We ran r2SCAN on a neutral O interstitial in CdFe2O4 [I41/amd] (28-atom cell, from the pure elements) and found that its energy of formation is 1.49 eV.

We ran PBEsol on a neutral vacant nickel site (Va(Ni)) in NiCo₂Ti [P4/mmm, No. 123] (32-atom supercell, referenced to the pure elements) and found that its energy of formation is 2.35 eV.

We ran mBEEF on a neutral vacant palladium site (Va(Pd)) (site 3 of 5) in Pd₁₂Y₃La [P4/mmm, No. 123] (32-atom supercell, referenced to the pure elements) (remark: doubtful: it includes the strain energy of another functional's geometry) and found that its energy of formation is 1.61 eV.

We ran LDA on a neutral vacant tin site (Va(Sn)) (next to 4 Ge) in SnGe₄Si [P1, No. 1] (24-atom supercell, referenced to the pure elements) (remark: doubtful: it includes the strain energy of another functional's geometry) and found that its energy of formation is 2.56 eV.

When a neutral Cs interstitial in Cs2SnCl4Br2 [I4/mmm] (36-atom cell, from the pure elements) is calculated with r2SCAN, the energy of formation is -0.51 eV.

When a neutral vacant scandium site (Va(Sc)) (site 1 of 2) in Sc₆Ge₂PTe₃ [C2/m, No. 12] (36-atom supercell, referenced to the pure elements) is calculated with HSE06 (remark: doubtful: it includes the strain energy of another functional's geometry), the energy of formation is 3.53 eV.

We ran SevenNet-l3i5 (machine-learned potential) on a neutral O vacancy (site 1 of 3) in Sr2CuB2O6 [P21/c] (44-atom cell, from the pure elements) and found that its energy of formation is 3.48 eV.

We ran MACE-MPA-0 (machine-learned potential) on a neutral Fe vacancy in Sc2FePt [Fm-3m] (32-atom cell, from the pure elements) and found that its energy of formation is -0.14 eV.

We ran PET-OMat-S (machine-learned potential) on a neutral S vacancy (site 1 of 2) in BaLaMn2S5 [P4/mmm] (36-atom cell, from the pure elements) (remark: not the ground state) and found that its energy of formation is 2.22 eV.

When a neutral vacant yttrium site (Va(Y)) in BiYMg₂O₆ [R3, No. 146] (40-atom supercell, referenced to the pure elements) is calculated with SevenNet-l3i5 (machine-learned potential), the energy of formation is 12.65 eV.

When a neutral aluminum self-interstitial (Alᵢ) in AlGa₅Sc₂ [Pbam, No. 55] (32-atom supercell, referenced to the pure elements) is calculated with r²SCAN+SOC (remark: doubtful: it includes the strain energy of another functional's geometry), the energy of formation is 2.18 eV.

When a neutral Sn-on-Y antisite in Mg2YSnN [P4/mmm] (30-atom cell, from the pure elements) is calculated with BEEF-vdW (remark: doubtful: it includes the strain energy of another functional's geometry), the energy of formation is 3.96 eV.

We ran r²SCAN+rVV10 on a neutral Ru vacancy (site 3 of 3) in CrRu5Si4 [P4/mmm] (40-atom cell, from the pure elements) (remark: not the ground state; doubtful: it includes the strain energy of another functional's geometry) and found that its energy of formation is 2.64 eV.

We ran r²SCAN+SOC on neutral interstitial xenon (Xeᵢ) in AgSc₂Si₂ [P4/mbm, No. 127] (30-atom supercell, referenced to the pure elements) (remark: doubtful: it includes the strain energy of another functional's geometry) and found that its energy of formation is 6.54 eV.

When a neutral vacant zirconium site (Va(Zr)) (6-fold site) in Sn₂GaZr₅ [C2/c, No. 15] (32-atom supercell, referenced to the pure elements) is calculated with HSE06 (remark: doubtful: it includes the strain energy of another functional's geometry), the energy of formation is 2.41 eV.

We ran r2SCAN on a neutral vacant potassium site (Va(K)) in PbNiK₂N₆O₁₂ [Fm3̄, No. 202] (44-atom supercell, referenced to the pure elements) and found that its energy of formation is 3.92 eV.

When a neutral vacant platinum site (Va(Pt)) in Ga₂AgPt₂ [P4/mbm, No. 127] (30-atom supercell, referenced to the pure elements) is calculated with r2SCAN, the energy of formation is 1.61 eV.

We ran r²SCAN+D3(BJ)+SOC on a neutral vacant carbon site (Va(C)) (next to 5 Ta and 1 Zr) in Ta₃ZrC₄ [I4/mmm, No. 139] (40-atom supercell, referenced to the pure elements) (remark: doubtful: it includes the strain energy of another functional's geometry) and found that its energy of formation is 0.79 eV.

When neutral sulfur on the tin site (S(Sn)) (site 2 of 2) in Sn₂Hf₃S₅Se₅ [P3m1, No. 156] (45-atom supercell, referenced to the pure elements) is calculated with r2SCAN (remark: doubtful: it includes the strain energy of another functional's geometry), the energy of formation is 2.76 eV.

We ran SevenNet-l3i5 (machine-learned potential) on a neutral vacant hafnium site (Va(Hf)) in ZrHfCS [R3m, No. 160] (28-atom supercell, referenced to the pure elements) and found that its energy of formation is 4.35 eV.

We ran HSE06 on a neutral vacant silicon site (Va(Si)) (next to 8 Nb and 2 Si) in VNb₄Si₃ [C2/c, No. 15] (32-atom supercell, referenced to the pure elements) (remark: doubtful: it includes the strain energy of another functional's geometry) and found that its energy of formation is 3.34 eV.

When a neutral P-on-Sc antisite (15-fold site) in Sc2Ni12P7 [P-6] (42-atom cell, from the pure elements) is calculated with r²SCAN+rVV10, the energy of formation is 5.01 eV.

We ran MS-B86bl on neutral interstitial hydrogen (Hᵢ) in AgSrO₂ [P4/mmm, No. 123] (32-atom supercell, referenced to the pure elements) (remark: doubtful: it includes the strain energy of another functional's geometry) and found that its energy of formation is -0.20 eV.

When neutral interstitial oxygen (Oᵢ) in PdV₄S₈ [I4̄m2, No. 119] (26-atom supercell, referenced to the pure elements) is calculated with PBEsol, the energy of formation is -1.00 eV.

We ran PBEsol on a neutral vacant niobium site (Va(Nb)) (next to 5 Al, 7 Co and 4 Nb) in AlCoNb [Amm2, No. 38] (36-atom supercell, referenced to the pure elements) and found that its energy of formation is 3.02 eV.

We ran PBEsol on a neutral vacant iron site (Va(Fe)) in NiPd₂CoFe₄ [P4/mmm, No. 123] (32-atom supercell, referenced to the pure elements) and found that its energy of formation is 1.69 eV.

We ran r²SCAN+rVV10 on a neutral O vacancy (next to 2 Ti) in Sr3Ti2AlO9 [P-3m1] (45-atom cell, from the pure elements) and found that its energy of formation is 0.13 eV.

When a neutral vacant copper site (Va(Cu)) (next to 12 Cu) in Cu₇Si [Fm3̄m, No. 225] (silicon-rich, 32 atoms/cell) is calculated with PBEsol, the energy of formation is 0.77 eV.

We ran r2SCAN on neutral strontium on the barium site (Sr(Ba)) (next to 3 Ba, 12 Mg and 1 Sr) in Mg₈SrBa₃ [P3m1, No. 156] (36-atom supercell, referenced to the pure elements) and found that its energy of formation is -0.02 eV.

We ran PBEsol on a neutral vacant titanium site (Va(Ti)) (next to 3 N) in Ti₈N₄O [P4̄m2, No. 115] (26-atom supercell, referenced to the pure elements) and found that its energy of formation is 3.31 eV.

We ran PBEsol on a neutral vacant indium site (Va(In)) (site 2 of 2) in GaIn₃Sb₄ [I4̄2m, No. 121] (40-atom supercell, referenced to the pure elements) (remark: doubtful) and found that its energy of formation is 2.02 eV.

We ran SevenNet-l3i5 (machine-learned potential) on neutral interstitial oxygen (Oᵢ) in CuTi₁₀Sb₅ [C2, No. 5] (32-atom supercell, referenced to the pure elements) and found that its energy of formation is -3.83 eV.